Calculated properties

At the r²SCAN+D3(BJ)-ATM level, Mg replacing Bi (site 1 of 2) in Bi3Se4 (space group R-3m) (1 in 12) shows an energy of substitution of -2.44 eV.
According to r²SCAN+rVV10, Mn replacing Ni (4-fold site) in Ga2Ni4La2Ca (space group C2/m) (1 in 12) (remark: doubtful: it includes the strain energy of another functional's geometry) has an energy of substitution of 0.71 eV.
At the MACE-MPA-0 (machine-learned potential) level, Li replacing In (6-fold site) in In3Pd2 (space group P-3m1) (1 in 18) shows an energy of substitution of -0.23 eV.
At the SOGGA11 level, Fe substituting for Ni (site 2 of 2) in Ni3V2O8 (space group Cmce) (1 in 6) (remark: doubtful: it includes the strain energy of another functional's geometry) shows an energy of substitution of -0.74 eV.
According to rMS-RPBEl, K replacing Mo in alpha-molybdenum diboride (1 in 8) has an energy of substitution of 4.61 eV.
According to r2SCAN, Mn replacing Co in CoRh9Cr2 (space group P4/mmm) (1 in 4) has an energy of substitution of -1.23 eV.
At the LDA level, Ni replacing Pt (site 4 of 4) in AuPt9V2 (space group P4/mmm) (1 in 18) (remark: doubtful: it includes the strain energy of another functional's geometry) shows an energy of substitution of 0.17 eV.
At the LDA level, Al substituting for Sn (site 1 of 4) in Sn4GeS4Se (space group Cm) (1 in 12) (remark: doubtful: it includes the strain energy of another functional's geometry) shows an energy of substitution of -0.18 eV.
At the PBEsol level, Co substituting for Ti in A15 Ti3Ir (space group Pm-3n) (1 in 24) shows an energy of substitution of -0.22 eV.
According to BLYP, Pb substituting for Nb in TaNbW2 (space group F-43m) (1 in 8) (remark: doubtful: it includes the strain energy of another functional's geometry) has an energy of substitution of 2.97 eV.
At the HSE06 level, Ni replacing vanadium (site 2 of 2) in AuV4C2S (space group P-6m2) (1 in 16) shows an energy of substitution of 1.78 eV.
According to r²SCAN+SOC, In replacing Sc in ScBaO3 (space group Pm-3m) (1 in 8) (remark: doubtful: it includes the strain energy of another functional's geometry) has an energy of substitution of 5.18 eV.